First-principles data

| Compound | Symmetry | System | Theory | Remark | E_form [eV] |
|---|---|---|---|---|---|
| Ti₅Au₂Al | #139 | point defect Vac_Au⁰, 32-atom cell, μ_i = μ_i(pure element) | HSE06 | doubtful: it includes the strain energy of another functional's geometry | 2.2 |
| LaFe₂Si | #160 | point defect Si_Fe⁰ (site 1 of 2), 32-atom cell, μ_i = μ_i(pure element) | PET-OMat-S (machine-learned potential) | - | -1.1 |
| ordered Sn₀.₅Ge₀.₅Te | #43 | point defect Sn_Ge⁰, 32-atom cell, μ_i = μ_i(pure element) | HSE06 | doubtful: it includes the strain energy of another functional's geometry | -0.5 |
| Pb2Cd6Se5Te3 | P1 | neutral Te vacancy (site 3 of 3), 32-atom cell, from the pure elements | r2SCAN | - | 2.4 |
| La3CdAlS7 | P63 | neutral Cd-on-La antisite, 24-atom cell, from the pure elements | HSE06 | doubtful: it includes the strain energy of another functional's geometry | 7.0 |
| CaPdCd | #62 | point defect Pd_Cd⁰, 24-atom cell, μ_i = μ_i(pure element) | OFR2 | doubtful: it includes the strain energy of another functional's geometry | 0.2 |
| Cr₂AgS₄ | #141 | point defect Heᵢ⁰, 28-atom cell, μ_i = μ_i(pure element) | r2SCAN | doubtful: the cell, or its vacuum, may be too small for this result | 2.0 |
| Nb₅B₂As | #69 | point defect B_As⁰, 32-atom cell, μ_i = μ_i(pure element) | PET-OMAD-S (machine-learned potential) | - | 1.2 |
| Cs2BaThS4 | P2/m | neutral Ba vacancy, 32-atom cell, from the pure elements | mBEEF | doubtful: it includes the strain energy of another functional's geometry | 7.9 |
| CuAuSn | F-43m | neutral Sn-on-Au antisite, 24-atom cell, from the pure elements | WC | doubtful: it includes the strain energy of another functional's geometry | -0.1 |
| CoTeS₂ | #166 | point defect Vac_Co⁰, 28-atom cell, μ_i = μ_i(pure element) | HSE06 | doubtful: it includes the strain energy of another functional's geometry | 2.3 |
| Hf₄Zr₃N₇ | #12 | point defect Vac_Hf⁰ (site 2 of 2), 42-atom cell, μ_i = μ_i(pure element) | PBEsol | - | 3.2 |
| MgCo | #227 | point defect Vac_Co⁰ (site 1 of 2), 24-atom simulation cell, Co-rich chemical potentials | PBEsol | - | 1.8 |
| NiAs-type AlP | P63/mmc | neutral P vacancy, 48-atom cell, P-rich | PBEsol | - | 1.9 |
| NbRhPtPd | #119 | point defect Nb_Pd⁰, 32-atom cell, μ_i = μ_i(pure element) | AM05 | doubtful: it includes the strain energy of another functional's geometry | -0.2 |
| RuCu₈Al₃ | #156 | point defect Vac_Cu⁰ (site 6 of 8), 36-atom cell, μ_i = μ_i(pure element) | BEEF-vdW | doubtful: it includes the strain energy of another functional's geometry | 0.1 |
| Ag₂Cu₂Al₃ | #160 | point defect Vac_Cu⁰ (next to 6 Al and 6 Cu), 28-atom cell, μ_i = μ_i(pure element) | PET-OMat-S (machine-learned potential) | - | 0.9 |
| Fe2NiZnN | P4/mmm | neutral Ni-on-Zn antisite, 30-atom cell, from the pure elements | MACE-MPA-0 (machine-learned potential) | - | 0.6 |
| HfTaNb | #156 | point defect Nb_Ta⁰, 27-atom cell, μ_i = μ_i(pure element) | r²SCAN+SOC | doubtful: it includes the strain energy of another functional's geometry | -0.1 |
| ScZr₂ZnN | #123 | point defect Oᵢ⁰, 30-atom cell, μ_i = μ_i(pure element) | PBEsol | - | -4.3 |
| AlF₃ | #221 | point defect Alᵢ⁰, 64-atom simulation cell, Al-rich chemical potentials | r²SCAN+D3(BJ)-ATM | - | 7.7 |
| Zr₃S₂Se₃Te | - | point defect Vac_Zr⁰ (next to 1 S, 4 Se and 1 Te) in a sheet, 27-atom cell, μ_i = μ_i(pure element) | HSE06 | - | 5.7 |
| Ti₄CoPd | #123 | point defect Vac_Ti⁰ (13-fold site), 24-atom cell, μ_i = μ_i(pure element) | r²SCAN+rVV10 | - | 3.4 |
| LaAg3In2 | P63/mmc | neutral La vacancy, 36-atom cell, from the pure elements | r2SCAN | doubtful | 3.1 |
| Hf2RhAl3 | R-3m | neutral Al vacancy, 24-atom cell, from the pure elements | HSE06 | doubtful: it includes the strain energy of another functional's geometry | 2.9 |
| LiFePb₂O₆ | #146 | point defect Vac_Li⁰, 40-atom cell, μ_i = μ_i(pure element) | PBEsol | - | 3.6 |
| Y5ScPt6 | C2/m | neutral Pt vacancy (next to 6 Pt, 1 Sc and 7 Y), 24-atom cell, from the pure elements | HSE06 | doubtful: it includes the strain energy of another functional's geometry | 2.2 |
| MgAgF₄ | #14 | point defect Vac_Mg⁰, 24-atom cell, μ_i = μ_i(pure element) | r2SCAN | - | 10.3 |
| MoIr₆Rh | #187 | point defect Vac_Ir⁰ (site 2 of 2), 24-atom cell, μ_i = μ_i(pure element) | PET-OMat-S (machine-learned potential) | - | 2.0 |
| CsMnTe2 | P-1 | neutral Li interstitial, 32-atom cell, from the pure elements | r2SCAN | - | -1.0 |
| Sn₂HgS₃ | #139 | point defect S_Sn⁰, 30-atom cell, μ_i = μ_i(pure element) | r2SCAN | - | 1.5 |
| K₂MgC₂O₆ | #166 | point defect Vac_Mg⁰, 44-atom cell, μ_i = μ_i(pure element) | MACE-MPA-0 (machine-learned potential) | - | 6.3 |